Calculated properties

At the rev-vdW-DF2 level, CuBiSeCl2 in Cmcm (+2.4% biaxial strain in the (001) plane, other dimensions held) (remark: doubtful) shows a mean in-plane stress (negative in compression) of 1.695 GPa.
At the LDA level, Ge2Ga2Te5 in P-3m1 (-2% biaxial strain in the (0001) plane) shows a mean in-plane stress (negative in compression) of -1.976 GPa.
At the PBE level, In2GaAs2Sb in P-3m1 (-2.4% biaxial strain in the (0001) plane) shows a mean in-plane stress (negative in compression) of -1.669 GPa.
At the PBEsol level, SiO2 in P6222 (-2.4% biaxial strain in the (0001) plane) shows a mean in-plane stress (negative in compression) of -3.361 GPa.
According to PBEsol, ordered Si0.5Ge2.5N4 in I-4 (+1.5% biaxial strain in the (001) plane, other dimensions held) has a mean in-plane stress (negative in compression) of 6.392 GPa.
According to r2SCAN, Au2Cu2In3Sn in Pmm2 (-2% biaxial strain in the (010) plane) has a mean in-plane stress (negative in compression) of -1.716 GPa.
According to PBE, Ge2STe in Pm (-0.8% biaxial strain in the (100) plane) has a mean in-plane stress (negative in compression) of -0.535 GPa.
At the PBEsol level, ε-Ag3Sn in Pmmn (+1.2% biaxial strain in the (001) plane) shows a mean in-plane stress (negative in compression) of 1.419 GPa.